Calculated properties

1. GaN, substitutional Li on the Ga site complexed with substitutional In on the Ga site, charge 0, spin 1, about C1 symmetry, nucleus: Ga with 4 N at 1.92 to 1.95 Å, 1.95 Å from the atom with the most spin: r2SCAN on HSE06 geometries (remark: the isotropic part lacks core polarization; in a test radical the isotropic part was over 25% off the all-electron value) gallium-69 contact hyperfine constant -50.9 MHz, b(⁶⁹Ga) (axial hf term, A∥ = a + 2b) 0.94 MHz